Relaxed structures from a DFT study of interstitial H near the interface of Al2SiO5 on GaN(0001)

They can include metastable forms and reference structures, such as a clean host or a free molecule. Learned potentials proposed many of the starting structures, and made any amorphous part.

A periodic cell (Al30Ga75H5N75O76Si15, charge +1), relaxed in r2SCAN:
276
Lattice="11.4785 0 0 -0.4415 11.47 0 0.5053 -0.5656 23.5528" pbc="T T T"
N 3.601 0.92 0.03
N 7.248 8.607 0.049
N 1.008 10.135 0.035
N 0.48 1.66 0.051
N 2.706 3.959 0.086
N 8.084 5.553 0.075
N 10.291 7.845 0.058
N 9.395 10.872 0.075
Ga 8.472 0.725 0.496
Ga 5.397 1.494 0.498
Ga 7.58 3.734 0.548
Ga 3.652 7.534 0.54
Ga 10.699 2.999 0.642
Ga 4.516 4.515 0.583
Ga 1.429 5.289 0.629
Ga 9.887 6.002 0.602
Ga 6.707 6.825 0.625
Ga 0.595 8.33 0.649
Ga 5.86 9.835 0.566
Ga 2.831 10.552 0.589
Ga 2.257 2.187 0.684
Ga 8.95 9.08 0.718
Ga -0.315 11.378 0.712
N 8.487 0.684 2.48
N 5.413 1.441 2.482
N 7.614 3.736 2.516
N 3.636 7.558 2.537
N 5.864 9.877 2.534
N 2.313 2.184 2.612
N 10.711 2.973 2.59
N 4.526 4.493 2.558
N 1.448 5.287 2.583
N 9.844 6.031 2.563
N 6.74 6.806 2.583
N 0.582 8.326 2.586
N 8.964 9.094 2.635
N 2.776 10.612 2.556
N -0.324 11.374 2.633
Ga 6.732 0.184 3.167
Ga 3.662 0.917 3.194
Ga 0.552 1.697 3.244
Ga 8.931 2.465 3.163
Ga 5.85 3.223 3.16
Ga 2.768 3.987 3.195
Ga 11.163 4.761 3.206
Ga 8.065 5.521 3.171
Ga 4.963 6.283 3.17
Ga 1.906 7.053 3.226
Ga 10.293 7.808 3.215
Ga 7.174 8.589 3.199
Ga 4.098 9.335 3.176
Ga 1.025 10.108 3.229
Ga 9.369 10.893 3.208
N 6.74 0.177 5.139
N 8.954 2.46 5.123
N 5.855 3.22 5.127
N 8.072 5.517 5.134
N 4.967 6.284 5.135
N 4.096 9.345 5.15
N 3.655 0.917 5.163
N 0.572 1.692 5.195
N 2.767 3.97 5.162
N 11.174 4.752 5.156
N 1.901 7.048 5.177
N 10.292 7.816 5.163
N 7.179 8.586 5.158
N 1.014 10.111 5.186
N 9.386 10.883 5.155
Ga 7.624 3.729 5.748
Ga 11.591 -0.092 5.8
Ga 8.51 0.687 5.769
Ga 5.409 1.448 5.779
Ga 2.344 2.192 5.824
Ga 10.718 2.972 5.776
Ga 4.532 4.503 5.764
Ga 1.461 5.259 5.792
Ga 9.844 6.025 5.759
Ga 6.732 6.789 5.753
Ga 3.67 7.564 5.799
Ga 0.58 8.32 5.799
Ga 8.955 9.091 5.769
Ga 5.854 9.858 5.785
Ga 2.782 10.608 5.82
N 8.531 0.69 7.721
N 5.396 1.453 7.745
N 10.739 2.969 7.733
N 7.632 3.722 7.706
N 4.526 4.505 7.722
N 1.475 5.259 7.749
N 9.862 6.02 7.706
N 6.731 6.782 7.712
N 8.97 9.082 7.728
N 11.578 -0.095 7.764
N 2.354 2.168 7.821
N 3.677 7.569 7.757
N 0.593 8.324 7.753
N 5.859 9.859 7.756
N 2.765 10.593 7.811
Ga 6.757 0.2 8.306
Ga 8.975 2.474 8.35
Ga 5.853 3.254 8.337
Ga 8.085 5.521 8.287
Ga 10.304 7.8 8.338
Ga 7.203 8.557 8.318
Ga 0.555 1.682 8.388
Ga 2.786 3.984 8.402
Ga 11.188 4.752 8.35
Ga 4.968 6.272 8.392
Ga 1.923 7.045 8.387
Ga 0.974 10.11 8.382
Ga 9.367 10.861 8.391
Ga 3.678 0.874 8.458
Ga 4.098 9.327 8.453
N 6.769 0.244 10.233
N 8.117 5.542 10.215
N 9 2.502 10.317
N 5.865 3.309 10.29
N 11.212 4.753 10.307
N 1.947 7.05 10.33
N 10.355 7.781 10.278
N 7.261 8.516 10.278
N 0.545 1.676 10.362
N 2.779 3.967 10.378
N 4.964 6.252 10.353
N 4.22 9.277 10.421
N 0.795 10.123 10.383
N 9.297 10.85 10.377
N 3.738 0.846 10.511
H 1.701 10.484 10.664
Ga 7.655 3.804 10.842
Ga 9.864 6.023 10.85
Ga 6.068 9.859 10.796
Ga 8.481 0.748 10.931
Ga 5.51 1.552 10.906
Ga 2.328 2.164 10.929
Ga 6.75 6.744 10.862
Ga 11.425 -0.035 11.043
Ga 10.747 3.012 10.973
Ga 1.476 5.285 10.97
Ga 0.606 8.271 10.951
Ga 9.005 8.993 10.988
Ga 4.525 4.512 11.065
Ga 3.684 7.509 11.136
Ga 3.699 10.693 11.573
H 9.103 8.657 12.472
O 5.739 10.482 12.507
O 6.812 6.367 12.645
O 7.59 3.836 12.688
O 9.787 5.684 12.702
O 8.313 1.096 12.798
O 5.459 1.83 12.784
O 2.214 2.09 12.778
O 0.934 8.231 12.764
O 11.046 0.375 12.892
O 11.097 3.16 12.887
O 4.149 4.142 12.926
O 1.172 5.475 12.861
O 3.559 7.022 12.897
O 3.251 10.033 13.148
Al 7.109 2.289 13.408
Al 0.588 1.77 13.531
Al 11.134 4.838 13.492
Al 8.177 5.446 13.501
Al 3.858 2.231 13.617
Al 2.125 6.677 13.806
Al 9.443 0.174 13.854
O 7.98 10.108 13.863
Si 6.291 10.117 14
Al 6.28 7.03 14.223
Si 0.469 8.845 14.192
O 5.815 8.647 14.407
O 10.399 8.943 14.424
Si 4.233 4.758 14.459
O 1.221 10.236 14.539
Si 2.797 10.711 14.527
O 3.494 0.802 14.55
O 8.052 7.067 14.585
O 5.522 5.591 14.841
Al 8.732 8.676 14.772
O 8.705 4.504 14.886
O 6.327 -0.312 15.127
O 7.078 2.386 15.079
O 4.029 3.237 15.148
O 2.916 5.526 15.115
O 1.072 7.55 15.072
O 0.774 1.715 15.202
O 11.17 5.239 15.265
O 9.666 0.749 15.429
Si 9.736 4.758 16.025
O 3.47 10.26 15.983
O 8.503 9.333 16.315
Al 11.529 6.767 16.454
Al 1.043 0.838 16.603
Si 6.644 2.453 16.577
Al 5.556 -0.348 16.687
O 5.268 1.546 16.846
Al 3.589 2.461 16.809
O 10.08 3.362 16.832
O 9.676 6.122 16.947
Al 9.462 1.37 16.985
O 1.763 3.537 16.99
Al 2.756 5.091 16.993
O 0.741 10.614 16.977
O 6.586 3.912 17.206
O 2.672 1.017 17.313
O 1.431 6.222 17.433
O 11.109 8.189 17.383
O 7.747 1.617 17.515
Al 2.609 10.675 17.528
Al 11.687 3.256 17.697
O 3.861 6.649 17.71
O 6.679 6.799 17.717
O 6.476 10.172 17.741
O 3.998 3.941 17.769
Si 8.096 9.739 17.771
O 11.278 1.406 17.88
Si 0.335 9.432 18.028
O 9.339 -0.258 18.184
Al 8.401 6.747 18.215
O 1.967 9.075 18.287
O 4.181 10.87 18.298
Si 5.302 6.927 18.53
Al 2.383 7.348 18.483
Al 5.568 4.113 18.601
O 8.427 8.477 18.736
O 11.285 4.131 19.138
Al 5.436 10.099 19.245
Al 10.695 0.163 19.253
O 8.795 5.322 19.264
O 4.966 8.334 19.288
O 11.147 10.181 19.257
Al 7.528 1.735 19.381
O 9.146 2.554 19.432
O 6.191 2.829 19.63
O 5.382 5.612 19.555
Si 9.736 4.103 19.658
O 7.105 0.077 19.96
O 2.065 6.95 20.081
O 10.666 0.911 20.903
O 5.36 10.04 21.104
O 1.741 -0.377 21.284
O 7.659 1.971 21.34
O 1.413 2.565 21.297
O 10.111 3.814 21.283
O 2.335 4.721 21.318
O 9.393 7.321 21.283
O 6.366 7.503 21.345
O 8.054 9.859 21.339
O 4.612 2.596 21.417
O 0.253 8.634 21.449
O 2.945 9.054 21.358
Al 9.429 2.147 21.543
Si 6.238 2.932 21.517
O 6.699 4.474 21.496
Al 5.684 5.88 21.509
O 0.255 6.005 21.464
Si 2.446 6.344 21.513
O 4.069 6.684 21.511
Al 4.622 8.444 21.531
Si 6.772 10.81 21.485
Al 0.458 4.229 21.572
Al 0.827 0.986 21.746
Al 7.939 8.145 21.706
Al 3.051 3.194 21.792
Si 10.877 7.311 21.85
Si 1.531 9.59 21.81
H 4.061 0.356 22.562
H 8.549 4.999 22.607
H 9.905 10.229 22.609
N 7.195 -0.34 23.26
N 9.474 1.934 23.434
N 6.322 2.692 23.421
N 2.326 6.517 23.374
N 11.702 4.164 23.513
N 5.487 5.715 23.533
N 4.643 8.736 23.499

A periodic cell (Al30Ga75H5N75O76Si15, charge -1), relaxed in r2SCAN:
276
Lattice="11.4785 0 0 -0.4415 11.47 0 0.5053 -0.5656 23.5528" pbc="T T T"
N 3.593 0.924 0.009
N 0.472 1.665 0.042
N 10.289 7.848 0.047
N 7.24 8.605 0.023
N 1.001 10.137 0.02
N 2.698 3.965 0.065
N 8.074 5.556 0.059
N 9.386 10.875 0.063
Ga 8.467 0.73 0.498
Ga 5.386 1.499 0.49
Ga 7.571 3.737 0.538
Ga 3.64 7.535 0.53
Ga 10.69 3.009 0.631
Ga 4.507 4.521 0.57
Ga 1.417 5.295 0.613
Ga 9.877 6.003 0.59
Ga 6.696 6.829 0.614
Ga 0.591 8.333 0.643
Ga 5.852 9.829 0.556
Ga 2.823 10.556 0.579
Ga 2.249 2.194 0.67
Ga 8.936 9.082 0.704
Ga -0.327 11.379 0.701
N 8.463 0.692 2.466
N 5.388 1.448 2.463
N 7.59 3.742 2.497
N 4.503 4.503 2.534
N 9.818 6.036 2.544
N 3.611 7.563 2.517
N 5.839 9.88 2.513
N 2.752 10.618 2.535
N 2.288 2.194 2.589
N 10.682 2.984 2.569
N 1.42 5.295 2.559
N 6.714 6.812 2.566
N 0.558 8.332 2.572
N 8.937 9.099 2.615
N -0.351 11.379 2.613
Ga 6.706 0.186 3.158
Ga 3.635 0.924 3.185
Ga 0.521 1.706 3.225
Ga 8.903 2.472 3.161
Ga 5.824 3.233 3.151
Ga 2.744 3.998 3.182
Ga 11.136 4.769 3.201
Ga 8.037 5.527 3.168
Ga 4.937 6.291 3.169
Ga 1.881 7.059 3.22
Ga 10.263 7.814 3.208
Ga 7.146 8.595 3.198
Ga 4.072 9.341 3.171
Ga 0.999 10.116 3.224
Ga 9.34 10.897 3.202
N 6.701 0.179 5.109
N 3.612 0.929 5.134
N 8.909 2.467 5.11
N 5.817 3.236 5.101
N 2.73 3.99 5.131
N 11.13 4.761 5.141
N 8.03 5.524 5.119
N 4.927 6.295 5.123
N 10.242 7.824 5.144
N 7.135 8.595 5.144
N 4.054 9.353 5.128
N 9.337 10.891 5.135
N 0.521 1.706 5.157
N 1.863 7.058 5.157
N 0.97 10.121 5.165
Ga 11.542 -0.075 5.784
Ga 8.46 0.693 5.776
Ga 5.375 1.458 5.76
Ga 2.292 2.21 5.797
Ga 10.671 2.979 5.778
Ga 7.58 3.736 5.755
Ga 4.492 4.512 5.766
Ga 1.42 5.269 5.787
Ga 9.799 6.033 5.761
Ga 6.691 6.8 5.76
Ga 3.628 7.578 5.807
Ga 0.532 8.327 5.787
Ga 8.906 9.102 5.776
Ga 5.806 9.868 5.794
Ga 2.741 10.619 5.821
N 11.508 -0.068 7.721
N 8.465 0.694 7.715
N 5.364 1.467 7.686
N 2.272 2.208 7.747
N 10.671 2.978 7.724
N 7.579 3.73 7.701
N 4.478 4.514 7.713
N 1.417 5.271 7.729
N 9.802 6.027 7.696
N 6.68 6.794 7.703
N 0.524 8.323 7.718
N 8.904 9.097 7.721
N 5.79 9.869 7.744
N 3.622 7.584 7.752
N 2.708 10.614 7.78
Ga 6.685 0.204 8.329
Ga 11.132 4.757 8.346
Ga 8.024 5.527 8.298
Ga 10.234 7.814 8.343
Ga 7.13 8.578 8.349
Ga 0.908 10.127 8.342
Ga 3.62 0.934 8.421
Ga 0.504 1.694 8.38
Ga 8.911 2.471 8.369
Ga 5.797 3.245 8.351
Ga 2.73 3.993 8.396
Ga 4.917 6.285 8.4
Ga 1.862 7.06 8.374
Ga 9.31 10.876 8.405
Ga 4.029 9.353 8.506
N 6.673 0.238 10.244
N 8.048 5.535 10.221
N 0.58 10.084 10.246
N 3.67 1.036 10.31
N 8.931 2.484 10.331
N 5.826 3.297 10.294
N 11.15 4.746 10.298
N 1.864 7.066 10.307
N 10.23 7.766 10.273
N 7.156 8.542 10.279
N 0.488 1.685 10.352
N 2.711 4.015 10.362
N 4.92 6.247 10.353
N 9.211 10.873 10.375
N 4.117 9.279 10.458
H 1.463 10.406 10.718
Ga 7.59 3.794 10.847
Ga 9.796 6.01 10.837
Ga 5.38 1.502 10.886
Ga 2.3 2.174 10.889
Ga 1.418 5.306 10.946
Ga 6.697 6.77 10.879
Ga 0.491 8.281 10.902
Ga 5.877 9.875 10.88
Ga 11.362 -0.038 11.028
Ga 8.374 0.71 10.974
Ga 10.688 2.996 10.969
Ga 4.479 4.496 11.032
Ga 8.887 9.022 11
Ga 3.623 7.518 11.107
Ga 3.02 10.496 11.746
H 9.091 8.776 12.499
O 6.367 10.328 12.535
O 7.568 3.831 12.703
O 9.794 5.647 12.691
O 6.862 6.412 12.672
O 0.852 8.226 12.699
O 8.373 1.112 12.845
O 5.468 1.781 12.784
O 2.253 2.126 12.768
O 11.086 0.357 12.911
O 11.105 3.132 12.884
O 4.203 4.145 12.914
O 1.181 5.437 12.859
O 3.544 7.022 12.873
Al 7.11 2.257 13.4
O 3.943 10.055 13.382
Al 0.645 1.754 13.503
Al 11.141 4.808 13.478
Al 8.201 5.417 13.499
Al 3.879 2.161 13.609
Al 2.192 6.56 13.817
Al 9.514 0.199 13.903
Si 6.473 10.083 14.099
O 8.187 10.119 14.148
Si 0.601 8.809 14.171
Al 6.395 7.041 14.281
Si 4.331 4.72 14.442
O 1.526 10.092 14.482
O 3.511 0.79 14.637
O 8.178 7.034 14.606
O 6.002 8.644 14.635
O 10.567 8.919 14.596
Si 3.074 10.659 14.56
O 5.598 5.584 14.845
O 8.756 4.477 14.894
Al 8.884 8.636 14.884
O 1.182 7.484 15.034
O 7.113 2.407 15.075
O 4.12 3.202 15.131
O 2.998 5.465 15.113
O 6.47 -0.287 15.178
O 0.839 1.725 15.182
O 11.204 5.239 15.26
O 9.764 0.807 15.47
Si 9.776 4.772 16.032
O 3.637 10.281 16.087
Al 0.122 6.77 16.41
O 8.648 9.109 16.505
Al 1.116 0.85 16.579
Si 6.703 2.454 16.574
Al 5.668 -0.357 16.718
Al 3.679 2.421 16.77
O 5.341 1.542 16.868
O 10.123 3.393 16.881
O 0.821 10.616 16.911
Al 9.524 1.415 17.011
O 1.788 3.54 16.994
Al 2.805 5.063 16.968
O 9.725 6.136 16.957
O 6.653 3.909 17.22
O 2.72 1.034 17.358
O 1.489 6.205 17.406
O 11.226 8.162 17.407
O 7.8 1.612 17.524
Al 2.71 10.713 17.559
Al 0.257 3.264 17.725
O 4.048 3.92 17.738
O 3.909 6.645 17.695
O 6.727 6.811 17.727
O 6.55 10.14 17.78
O 11.332 1.41 17.889
Si 8.163 9.694 17.87
Si 0.428 9.45 17.982
O 9.381 -0.282 18.232
Al 8.449 6.77 18.22
O 2.056 9.1 18.27
Al 2.423 7.352 18.446
O 4.263 10.929 18.369
Si 5.338 6.929 18.522
Al 5.601 4.107 18.588
O 8.427 8.457 18.906
Al 10.76 0.163 19.245
O 11.333 4.116 19.192
O 11.246 10.205 19.213
O 8.833 5.324 19.256
O 4.987 8.331 19.285
Al 5.485 10.088 19.265
Al 7.555 1.729 19.383
O 9.177 2.552 19.43
O 5.404 5.606 19.542
O 6.215 2.822 19.625
Si 9.759 4.101 19.658
O 7.141 0.077 19.984
O 2.074 6.963 20.044
O 10.686 0.91 20.898
O 5.388 10.027 21.113
O 1.753 -0.369 21.281
O 7.676 1.989 21.334
O 1.425 2.564 21.281
O 10.109 3.824 21.288
O 2.337 4.724 21.284
O 9.4 7.289 21.289
O 6.365 7.497 21.335
O 2.946 9.06 21.343
O 4.616 2.615 21.394
O 0.246 8.645 21.433
O 8.077 9.861 21.364
Al 9.443 2.148 21.538
Si 6.246 2.938 21.504
Al 0.464 4.232 21.534
O 6.704 4.481 21.485
Al 5.676 5.878 21.497
O 0.291 6.023 21.454
Si 2.428 6.351 21.484
O 4.059 6.683 21.487
Al 4.62 8.44 21.521
Si 6.791 10.806 21.502
Al 0.838 0.991 21.744
Al 7.945 8.136 21.671
Al 3.055 3.204 21.774
Si 10.885 7.314 21.846
Si 1.531 9.594 21.799
H 4.052 0.357 22.541
H 8.537 5.003 22.592
H 9.885 10.235 22.597
N 7.193 -0.333 23.261
N 9.47 1.936 23.423
N 6.314 2.694 23.402
N 2.319 6.523 23.352
N 11.696 4.169 23.484
N 5.476 5.718 23.512
N 4.634 8.736 23.483

A periodic cell (Al30Ga75H5N75O76Si15, net moment 1 μB), relaxed in r2SCAN:
276
Lattice="11.4785 0 0 -0.4415 11.47 0 0.5053 -0.5656 23.5528" pbc="T T T"
N 3.591 0.925 0.023
N 7.24 8.608 0.036
N 0.998 10.137 0.033
N 0.472 1.665 0.055
N 2.699 3.965 0.079
N 8.078 5.554 0.07
N 10.285 7.847 0.056
N 9.385 10.873 0.071
Ga 8.462 0.726 0.495
Ga 5.387 1.497 0.492
Ga 7.574 3.735 0.545
Ga 3.641 7.535 0.533
Ga 10.69 3.005 0.644
Ga 4.511 4.518 0.576
Ga 1.42 5.296 0.625
Ga 9.879 6.005 0.604
Ga 6.699 6.828 0.618
Ga 5.851 9.834 0.558
Ga 2.821 10.556 0.585
Ga 2.247 2.194 0.683
Ga 0.588 8.332 0.65
Ga 8.939 9.082 0.716
Ga -0.327 11.38 0.712
N 8.474 0.688 2.476
N 5.399 1.446 2.473
N 7.601 3.74 2.511
N 4.513 4.498 2.547
N 3.619 7.561 2.527
N 5.85 9.88 2.523
N 2.761 10.617 2.548
N 2.296 2.192 2.607
N 10.693 2.979 2.589
N 1.43 5.294 2.576
N 9.829 6.038 2.562
N 6.726 6.81 2.575
N 0.565 8.332 2.583
N 8.95 9.099 2.631
N -0.342 11.378 2.629
Ga 6.717 0.187 3.165
Ga 3.648 0.924 3.19
Ga 0.532 1.7 3.245
Ga 8.913 2.467 3.17
Ga 5.835 3.228 3.158
Ga 2.754 3.996 3.19
Ga 11.145 4.767 3.21
Ga 8.048 5.526 3.176
Ga 4.949 6.288 3.167
Ga 1.888 7.061 3.226
Ga 10.276 7.815 3.224
Ga 7.159 8.593 3.2
Ga 4.083 9.339 3.171
Ga 1.007 10.114 3.23
Ga 9.353 10.897 3.219
N 6.722 0.182 5.127
N 3.634 0.93 5.149
N 8.927 2.462 5.127
N 5.836 3.229 5.118
N 2.746 3.987 5.149
N 8.05 5.524 5.134
N 4.949 6.29 5.126
N 4.075 9.349 5.135
N 0.542 1.695 5.19
N 11.146 4.758 5.155
N 1.873 7.059 5.171
N 10.269 7.827 5.17
N 7.159 8.593 5.152
N 0.991 10.119 5.178
N 9.367 10.889 5.164
Ga 11.575 -0.09 5.822
Ga 8.485 0.689 5.789
Ga 5.394 1.454 5.774
Ga 2.315 2.207 5.808
Ga 10.69 2.976 5.784
Ga 7.6 3.736 5.761
Ga 4.513 4.51 5.766
Ga 1.435 5.269 5.79
Ga 9.819 6.035 5.771
Ga 6.711 6.799 5.763
Ga 3.646 7.567 5.791
Ga 0.558 8.337 5.816
Ga 8.927 9.099 5.79
Ga 5.831 9.866 5.784
Ga 2.76 10.618 5.811
N 8.499 0.685 7.739
N 5.381 1.46 7.723
N 10.698 2.974 7.735
N 7.602 3.731 7.715
N 4.505 4.512 7.719
N 1.437 5.27 7.737
N 9.831 6.034 7.714
N 6.705 6.797 7.714
N 3.646 7.563 7.738
N 8.931 9.094 7.744
N 5.825 9.867 7.739
N 11.567 -0.097 7.786
N 2.308 2.201 7.779
N 0.566 8.347 7.767
N 2.75 10.614 7.775
Ga 6.718 0.195 8.339
Ga 8.051 5.532 8.304
Ga 3.641 0.917 8.411
Ga 0.525 1.693 8.392
Ga 8.936 2.471 8.37
Ga 5.822 3.247 8.357
Ga 2.756 4.003 8.388
Ga 11.153 4.757 8.354
Ga 4.945 6.281 8.396
Ga 1.891 7.053 8.384
Ga 10.272 7.82 8.357
Ga 7.155 8.58 8.358
Ga 4.068 9.328 8.426
Ga 0.99 10.129 8.444
Ga 9.352 10.866 8.425
N 8.07 5.547 10.231
N 6.713 0.226 10.261
N 8.946 2.488 10.332
N 5.813 3.266 10.304
N 11.167 4.752 10.307
N 1.897 7.046 10.318
N 10.297 7.806 10.294
N 7.142 8.571 10.299
N 3.639 0.911 10.387
N 0.506 1.691 10.359
N 2.746 4.006 10.357
N 4.938 6.262 10.356
N 4.062 9.303 10.38
N 0.967 10.138 10.442
N 9.316 10.858 10.406
Ga 7.597 3.793 10.847
Ga 9.827 6.035 10.85
Ga 5.406 1.466 10.93
Ga 2.29 2.208 10.887
Ga 6.716 6.78 10.887
Ga 0.573 8.305 10.931
Ga 5.839 9.885 10.894
Ga 8.441 0.71 10.963
Ga 10.696 3.002 10.975
Ga 4.503 4.511 11.044
Ga 1.434 5.295 10.958
Ga 8.909 9.019 11.005
Ga 11.501 -0.07 11.054
Ga 3.636 7.525 11.113
Ga 2.8 10.586 11.139
H 1.9 -0.031 12.353
H 9.024 8.665 12.486
O 6.037 10.361 12.598
O 7.57 3.838 12.697
O 9.788 5.685 12.7
O 6.835 6.412 12.677
O 0.947 8.188 12.742
O 8.339 1.092 12.832
O 5.454 1.82 12.789
O 2.226 2.183 12.758
O 11.059 0.392 12.908
O 11.083 3.165 12.884
O 4.181 4.169 12.92
O 1.184 5.452 12.861
O 3.568 7.068 12.89
O 3.367 10.318 12.907
Al 7.106 2.269 13.404
Al 0.607 1.794 13.51
Al 11.134 4.839 13.485
Al 8.187 5.436 13.502
Al 3.87 2.248 13.599
Al 2.161 6.641 13.795
Al 9.492 0.196 13.892
O 8.141 10.099 14.023
Si 6.452 10.087 14.094
Si 0.554 8.812 14.179
Al 6.349 7.051 14.281
Si 2.899 10.758 14.379
Si 4.289 4.763 14.454
O 10.499 8.886 14.488
O 1.354 10.184 14.455
O 3.463 0.863 14.581
O 8.125 7.045 14.617
O 5.931 8.659 14.616
O 8.749 4.485 14.878
O 5.567 5.603 14.856
Al 8.838 8.64 14.854
O 7.102 2.413 15.075
O 4.088 3.245 15.139
O 2.959 5.511 15.105
O 1.157 7.529 15.072
O 6.473 -0.271 15.157
O 0.792 1.737 15.183
O 11.193 5.247 15.264
O 9.725 0.766 15.472
O 3.567 10.279 15.857
Si 9.761 4.761 16.029
Al 0.097 6.759 16.432
O 8.627 9.236 16.428
Al 1.064 0.831 16.564
Si 6.671 2.45 16.572
Al 5.618 -0.361 16.653
O 5.302 1.535 16.839
Al 3.626 2.426 16.766
O 10.108 3.374 16.855
O 0.763 10.589 16.878
Al 9.492 1.386 17.015
O 1.784 3.522 16.975
Al 2.787 5.064 16.971
O 9.697 6.12 16.955
O 6.615 3.905 17.217
O 2.694 0.99 17.283
O 1.464 6.193 17.42
O 11.161 8.158 17.398
Al 2.66 10.65 17.396
O 7.77 1.612 17.519
Al 0.242 3.251 17.701
O 3.892 6.626 17.69
O 6.711 6.797 17.726
O 4.017 3.908 17.754
Si 8.145 9.713 17.837
O 6.531 10.143 17.758
O 11.316 1.4 17.88
Si 0.39 9.433 17.971
O 9.364 -0.267 18.236
Al 8.432 6.746 18.226
O 2.026 9.069 18.197
O 4.211 10.828 18.222
Al 2.412 7.339 18.449
Si 5.323 6.914 18.52
Al 5.575 4.097 18.595
O 8.439 8.455 18.831
O 11.318 4.112 19.157
Al 5.442 10.078 19.219
O 11.239 10.201 19.209
Al 10.751 0.16 19.251
O 8.823 5.313 19.266
O 4.966 8.318 19.274
Al 7.542 1.73 19.379
O 9.168 2.544 19.425
O 5.389 5.599 19.547
O 6.204 2.823 19.632
Si 9.758 4.091 19.653
O 7.092 0.083 19.962
O 2.067 6.964 20.051
O 10.683 0.905 20.903
O 5.353 10.029 21.083
O 1.746 -0.371 21.293
O 7.671 1.979 21.335
O 1.42 2.566 21.298
O 10.119 3.811 21.282
O 2.331 4.726 21.3
O 9.39 7.302 21.291
O 6.358 7.5 21.339
O 8.045 9.86 21.338
O 4.613 2.611 21.408
O 0.236 8.646 21.445
O 2.932 9.047 21.354
Al 9.439 2.141 21.541
Si 6.244 2.936 21.508
O 6.701 4.479 21.493
Al 5.674 5.877 21.501
O 0.279 6.02 21.462
Si 2.426 6.353 21.491
O 4.056 6.681 21.497
Al 4.612 8.439 21.522
Si 6.759 10.806 21.477
Al 0.462 4.231 21.561
Al 7.934 8.142 21.686
Al 0.834 0.991 21.754
Al 3.053 3.204 21.786
Si 1.522 9.592 21.809
Si 10.875 7.314 21.851
H 4.047 0.36 22.555
H 8.544 5.001 22.603
H 9.894 10.231 22.605
N 7.182 -0.339 23.25
N 9.47 1.934 23.431
N 6.318 2.693 23.412
N 2.317 6.522 23.364
N 11.695 4.169 23.505
N 5.478 5.718 23.523
N 4.633 8.738 23.489
